Computed values

compound & symmetry & case & theory & remark & result \\
\hline
LuSc16In15O48 & R3 & - & r2SCANh & - & V/N 12.2 Å³/atom \\
CuC3N7H2 & No. 14 & - & r2SCAN+rVV10 & - & calculated E_gap 2.31 eV \\
CdIn2SiAs4 & No. 121 & Al dopant on a Si site (Al_Si) & a hydrogen-like model (on r2SCAN+rVV10's band mass) & a hydrogen-like estimate & acceptor ionization energy 0.02 eV; deepest defect energy level (above the VBM or below the CBM, whichever is closer) 0.02 eV \\
Fe8Ir intermetallic & No. 139 & - & r2SCAN & - & mass per unit volume 9.67 g/cm³; E_compound − E_competing phases 6 meV/atom; cohesive energy 5.02 eV per atom; electronic density of states at the Fermi level N(E_F) 0.67 per eV per atom \\
V3Ga2C & P4132 & interstitial Na & r2SCAN & - & Na binding energy (one added atom) -8.21 eV; single-Na insertion potential -8.21 V; effective volume of one added sodium atom 21.4 Å^3; change in total magnetization of the cell upon insertion of one Na atom 1.24 μB \\
Tl7Bi intermetallic & No. 139 & - & r2SCAN+rVV10 & - & shear modulus 6 GPa; Young's modulus E 18 GPa \\
Ga2SiSe & No. 122 & - & r2SCAN & - & V/N 23.1 Å³/atom \\
HfSeI & No. 131 & - & r2SCAN & - & shear modulus 33 GPa; Young's modulus E 78 GPa \\